First-principles data

r²SCAN predicts that Ru<sub>i</sub> in luzonite Ga<sub>3</sub>AlAs<sub>4</sub> (ordered alloy) has a Bader charge of the Ru atom (defect charge +2) of -0.04 e, a Bader charge of the Ru atom (defect charge +1) of -0.13 e and a Bader charge of the Ru atom (defect charge 0) of -0.23 e.